Formula	System	Functional	Remark	Average ICOHP of the H-Si bonds for added H coordinated to 1 Si [eV]	Mean H-Si bond order (ICOBI) for added H bonded to 1 Si
initially clean β-Si3N4(10-10) with 6.0 H/nm² adsorbed	periodic surface cell, 1.32 nm² in area	r2SCAN+rVV10	a rebuilt layer, which a real surface needn't reach; from a provisional projection	-6.26	0.84